Simulation summary

With harmonic transition-state theory on optB88-vdW//rev-vdW-DF2, we obtain for the bond-breaking step BH<sub>3</sub>* → BH<sub>2</sub>* + H* on oxygen-precovered molybdenum (110), 8.0 O nm⁻² (supercell area of 1.12 nm²) (remark: the same calculation in rev-vdW-DF2 missed its lab check on clean surfaces' barriers; any barrier to entering the layer is left out) a log10 of the reactive sticking probability at 300 °C, assuming no blocking by the layer of 0.0.

Calculations on the reaction Ru(acac)2(CO)2* → Ru(CH3C(O)CHC(CH2)O)(acac)(CO)2* + H* on Ru(0001) precovered with 1.3 acac per nm² (1.59 nm² cell, acac: acetylacetonate) with harmonic transition-state theory on r2SCAN+rVV10//rev-vdW-DF2 (remark: the same calculation in rev-vdW-DF2 missed its lab check on clean surfaces' barriers; the barrier may be too high, as the path starts above the reactants' lowest state; any barrier to entering the layer is left out; may be too fast, as any rise to the separated fragments isn't counted) yield a log10 of the reactive sticking probability at 300 °C, assuming no blocking by the layer of 0.0.